First-principles data

compound & symmetry & theory & formation enthalpy [eV/atom] \\
\hline
ScPt$_{2}$In$_{7}$ & I4/mmm & r2SCAN meta-GGA & -0.53 \\
Sc$_{5}$Ru & C2/m & r²SCAN+rVV10 & -0.21 \\
spinel CdRh$_{2}$O$_{4}$ & - & r2SCAN meta-GGA & -1.06 \\
Nb$_{5}$V$_{2}$ & I4/mmm & r2SCAN meta-GGA & 0.03 \\